First-principles data

At the r²SCAN+rVV10 with HSE06 band edges level, ML HfSe2/TiS2 (remark: this method failed a lab check: a barrier's change between two contacts, against spectra) shows an electron injection barrier of 1.04 eV and a hole injection barrier of 0.0951 eV. According to a dielectric-dependent hybrid with spin–orbit coupling, the junction between CaxPb1−xTiO3 (x = 0.5) and NaSbO3, strained to Sr0.5Ca0.5GeO3 (001) (remark: this method failed a lab check: barrier for electrons) has a CBO (NaSbO3 − Ca0.5Pb0.5TiO3) of -0.636 eV.